Calculated properties

Crystal; Space group; Theory; Result
Rb3PO4; Pmmn; DFT-HSE06; "calculated least direct gap 5.55 eV; calculated band gap with spin-orbit coupling 5.55 eV"
CaHf7O15; P1; DFT-HSE06; "calculated least direct gap 5.86 eV; calculated band gap with spin-orbit coupling 5.83 eV"
Ag2GeTeS2; Imm2; DFT-HSE06; "calculated least direct gap 0.98 eV; calculated band gap with spin-orbit coupling 0.96 eV"
wolframite-type GaTaO4; P2/c; DFT-HSE06; calculated least direct gap 5.38 eV
Ba3Sb2O; Pbam; DFT-HSE06; calculated least direct gap 1.04 eV
HfNb2O6; P4_2/mnm; DFT-HSE06; calculated least direct gap 1.17 eV
BiAlCl4; R3; DFT-HSE06; "calculated least direct gap 2.61 eV; calculated band gap with spin-orbit coupling 1.71 eV"
TlLu7Ge4O20; P1; DFT-HSE06; "calculated least direct gap 3.96 eV; calculated band gap with spin-orbit coupling 3.94 eV"
Sr3MgTa2O9; P2_1/c; DFT-HSE06; calculated least direct gap 5.24 eV
BaPbO2; P2_1/c; DFT-HSE06; "calculated least direct gap 3.57 eV; calculated band gap with spin-orbit coupling 3.38 eV"
Tl4TiO4; I-4; DFT-HSE06; calculated least direct gap 3.05 eV
Sr3AsN; Pnma; DFT-HSE06; "calculated least direct gap 1.56 eV; calculated band gap with spin-orbit coupling 1.55 eV"
GeSiO4; P3_121; DFT-HSE06; "calculated least direct gap 6.66 eV; calculated band gap with spin-orbit coupling 6.55 eV"
Ca2AgAsSe; P63/mmc; DFT-HSE06; "calculated least direct gap 0.99 eV; calculated band gap with spin-orbit coupling 0.91 eV; density 4.65 g/cm³; energy above competing phases 52 meV/atom"
Li2Ni3O6; C2/m; DFT-HSE06; calculated least direct gap 1.94 eV
AgTaO3; R-3c; DFT-HSE06; calculated least direct gap 3.55 eV